Q: What does DFT-r2SCAN give for the O–Se complex (O_i–Se_Si) in silicon (Si) (charge 0) (remark: such values missed their lab check; one k-point can split like atoms by about 0.3 eV; the frozen core may make Si's shifts 10 to 20% too large)?
A: The Si 2p EB(defective) − EB(pristine) in the initial-state picture for an atom 4.5 Å from the defect centre is 0.09 eV, the Si 2p EB(defective) − EB(pristine) in the initial-state picture for an atom 4.8 Å from the defect centre is -0.08 eV, the initial-state Si 2p core-level binding-energy shift relative to the perfect crystal, averaged over 2 atoms 5.0 Å from the defect center is 0.15 eV and the Si 2p EB(defective) − EB(pristine) in the initial-state picture for an atom 5.1 Å from the defect centre is 0.06 eV.